Computed values

[r²SCAN+rVV10] C14H8N6Ni2 in C2/c: nearest neighbours (C–H) = 1.08 Å, nearest neighbours (C–N) = 1.16 Å, nearest neighbours (Ni–C) = 1.83 Å, nearest neighbours (Ni–N) = 2.04 Å
[r²SCAN+rVV10] HfGa2BaCl8 in P2/m: electrons per atom (filled shells, Cl 3p) = 5.5, band centre from the valence band top (filled shells, Cl 3p) = -2.86 eV